{"compound": "gaseous In(CH2tBu)Cl2", "system": "name: dichloro(neopentyl)indium", "method": "ωB97M-V//ωB97X-D3(BJ)", "remark": "not checked against measurements", "vertical ionization energy [eV]": 10.06, "vertical electron affinity [eV]": 0.08, "adiabatic electron affinity [eV]": 1.59, "anion vertical detachment energy [eV]": 2.59}
{"compound": "gaseous MoHF2", "system": "name: difluorohydridomolybdenum", "method": "B2GP-PLYP-D3(BJ)//ωB97X-D3(BJ)", "remark": "not checked against measurements", "vertical ionization energy [eV]": 9.34, "adiabatic ionization energy [eV]": 8.98, "vertical electron affinity [eV]": 0.83, "adiabatic electron affinity [eV]": 1.33, "anion vertical detachment energy [eV]": 2.07}
{"compound": "gaseous AlH2(SH)", "system": "name: dihydrido(sulfanyl)aluminium", "method": "r²SCAN-D4//ωB97X-D3(BJ)", "remark": "not checked against measurements", "vertical ionization energy [eV]": 10.20, "adiabatic ionization energy [eV]": 9.62, "adiabatic electron affinity [eV]": 0.60, "anion vertical detachment energy [eV]": 1.38}
{"compound": "gaseous SnHCl", "system": "name: chlorohydridotin", "method": "ωB97M-V//ωB97X-D3(BJ)", "remark": "not checked against measurements", "vertical ionization energy [eV]": 9.32, "adiabatic ionization energy (the cation is rearranged) [eV]": 8.48, "vertical electron affinity [eV]": 1.25, "adiabatic electron affinity [eV]": 1.40, "anion vertical detachment energy [eV]": 1.48}
{"compound": "gaseous Fe(allyl)", "system": "name: (allyl)iron", "method": "r²SCAN-D4//ωB97X-D3(BJ)", "remark": "not checked against measurements; a ground state's spin is unsure", "vertical ionization energy [eV]": 6.83, "adiabatic ionization energy [eV]": 6.55, "vertical electron affinity [eV]": 0.82, "adiabatic electron affinity [eV]": 0.99}
{"compound": "gaseous AlH2(NEtMe2)", "system": "name: (ethyldimethylamine)dihydridoaluminium", "method": "ωB97M-V//ωB97X-D3(BJ)", "remark": "not checked against measurements", "vertical ionization energy [eV]": 5.84, "adiabatic ionization energy [eV]": 4.89, "adiabatic electron affinity [eV]": 0.40, "anion vertical detachment energy [eV]": 0.84}
{"compound": "gaseous Si(NH2)(OMe)", "system": "name: amido(methoxo)silicon", "method": "ωB97M-V//ωB97X-D3(BJ)", "remark": "not checked against measurements", "vertical ionization energy [eV]": 8.93, "adiabatic ionization energy [eV]": 8.39}
{"compound": "gaseous Zr(MeCp)2(OMe)", "system": "name: methoxobis(methylcyclopentadienyl)zirconium", "method": "r²SCAN-D4//ωB97X-D3(BJ)", "remark": "not checked against measurements", "vertical ionization energy [eV]": 5.51, "adiabatic ionization energy [eV]": 5.47}
{"compound": "gaseous TaF2", "system": "name: tantalum difluoride", "method": "CCSD(T)//ωB97X-D3(BJ)", "remark": "not checked against measurements; a ground state's spin is unsure", "vertical ionization energy [eV]": 8.46, "adiabatic ionization energy [eV]": 8.11, "vertical electron affinity [eV]": 1.45, "adiabatic electron affinity [eV]": 1.46, "anion vertical detachment energy [eV]": 1.51}
{"compound": "gaseous CoCl2(OH2)", "system": "name: aquadichlorocobalt", "method": "CCSD(T)//ωB97X-D3(BJ)", "remark": "not checked against measurements", "vertical ionization energy [eV]": 9.95, "adiabatic ionization energy [eV]": 9.40, "vertical electron affinity [eV]": 1.54, "adiabatic electron affinity (the anion is in loosely held pieces) [eV]": 2.10, "anion vertical detachment energy (the anion is in loosely held pieces) [eV]": 3.09}
{"compound": "gaseous FeI2(CO)4", "system": "name: tetracarbonyldiiodoiron", "method": "r²SCAN-D4//ωB97X-D3(BJ)", "remark": "not checked against measurements", "vertical ionization energy [eV]": 8.19, "adiabatic ionization energy (the cation is rearranged) [eV]": 8.11, "adiabatic electron affinity [eV]": 2.60}
{"compound": "gaseous Ta(NH2)", "system": "name: amidotantalum", "method": "r²SCAN-D4//ωB97X-D3(BJ)", "remark": "not checked against measurements; not a one-electron transition, so may not be a spectrum's first strong band", "vertical ionization energy [eV]": 6.83}
{"compound": "gaseous Zr(SiMe3)Cl3", "system": "name: trichloro(trimethylsilyl)zirconium", "method": "B2GP-PLYP-D3(BJ)//ωB97X-D3(BJ)", "remark": "not checked against measurements", "vertical ionization energy [eV]": 8.46, "adiabatic ionization energy [eV]": 7.86, "vertical electron affinity [eV]": 0.97, "adiabatic electron affinity [eV]": 1.45, "anion vertical detachment energy [eV]": 1.88}
{"compound": "gaseous SiEt2Cl", "system": "name: chlorodiethylsilicon", "method": "PBE0-D3(BJ)//ωB97X-D3(BJ)", "remark": "not checked against measurements", "vertical ionization energy [eV]": 7.66, "adiabatic ionization energy [eV]": 6.56, "vertical electron affinity [eV]": 0.69, "anion vertical detachment energy [eV]": 2.09}
{"compound": "gaseous SiH(OMe)2", "system": "name: hydridodimethoxosilicon", "method": "r²SCAN-D4//ωB97X-D3(BJ)", "remark": "not checked against measurements", "vertical ionization energy [eV]": 7.69, "adiabatic ionization energy [eV]": 6.50, "vertical electron affinity [eV]": 0.27, "adiabatic electron affinity [eV]": 1.10, "anion vertical detachment energy [eV]": 1.80}
{"compound": "gaseous W(OH)2", "system": "name: dihydroxotungsten", "method": "PBE0-D3(BJ)//ωB97X-D3(BJ)", "remark": "not checked against measurements; a ground state's spin is unsure", "vertical ionization energy [eV]": 6.86, "adiabatic ionization energy [eV]": 6.82, "adiabatic electron affinity [eV]": 0.49}